PBE+D3(BJ) run on SSeW (P-6m2) finished: a-axis length = 3.215 Å, unit-cell edge length c = 12.47 Å
DFT (PBE) run on La2Bi (I4/mmm), Ta substituting for La (5-fold site), 1 in 20 finished: a-axis length = 4.667 Å, unit-cell edge length c = 18.43 Å, average distance from the impurity site to the 5 nearest atoms = 3.199 Å, relative change in volume per atom = -2.876 %
DFT (PBE) run on ordered Hf0.5Zr0.5GeO4 (I-4) finished: a-axis length = 4.911 Å, unit-cell edge length c = 10.65 Å, theoretical density = 7.021 g/cc, average distance from each atom to its closest neighbor = 1.862 Å, avg. distance from Ge to its 4 NNs = 1.805 Å
DFT (PBEsol) run on BaO6Ta2 (Pbam), Cl-on-O substitution (ClO) (site 2 of 3), Cl doping level: 4.17% finished: a-axis length = 6.098 Å, b lattice parameter = 10.81 Å, unit-cell edge length c = 3.925 Å, average distance from the impurity site to the 2 nearest atoms = 2.498 Å, relative change in volume per atom = 4.164 %